Calculated properties

DFT (r2SCAN) run on intermetallic Fe2PdAl3 [No. 12] finished: energy lowering from the most stable collinear to a spiral spin structure = 0.0 meV per magnetic atom, spin-spiral rotation angle per unit length = 0 ° per nm, deviation from collinearity of the nearest mutually rotated spins in the spin spiral = 0.00 °
DFT (r2SCAN) run on MnGeO4 [No. 13] finished: energy lowering from the most stable collinear to a spiral spin structure = 0.0 meV per magnetic atom, relative reduction in the energy cost of a spin twist due to competing magnetic couplings = 15 %, deviation from collinearity of the nearest mutually rotated spins in the spin spiral = 0.00 °, spin-spiral rotation angle per unit length = 0 ° per nm
DFT (r2SCAN) run on bismuth manganese oxide (BiMnO4) [No. 141] finished: energy lowering from the most stable collinear to a spiral spin structure = 0.8 meV per magnetic atom, spin-spiral rotation angle per unit length = 312 ° per nm, spin-spiral period = 12 Å, deviation from collinearity of the nearest mutually rotated spins in the spin spiral = 50 °
r²SCAN+U run on magnesium nickel manganese oxide (MgNiMnO4) [No. 51] finished: energy lowering from the most stable collinear to a spiral spin structure = 0.7 meV per magnetic atom, spin-spiral rotation angle per unit length = 62 ° per nm, spin-spiral period = 58 Å, deviation from collinearity of the nearest mutually rotated spins in the spin spiral = 77 °